| compound | space group | case | theory | remark | result |
|---|---|---|---|---|---|
| As1 Mg2 N3 | Cmc2<sub>1</sub> | arsenic-on-magnesium antisite | DD-RSH-CAM | further charges may be stable | transition level above valence band (+3/+1) 1.91 eV; transition level below conduction band (+3/+1) 3.05 eV; transition level above valence band (+1/-1) 3.74 eV; transition level below conduction band (+1/-1) 1.21 eV |
| Cd1 Mg1 Se2 | R3m | selenium interstitial | r²SCAN+rVV10 with HSE06 band edges | - | transition level above valence band (+2/+1) 0.10 eV; transition level below conduction band (+2/+1) 2.21 eV; transition level above valence band (+1/0) 0.19 eV; transition level below conduction band (+1/0) 2.12 eV |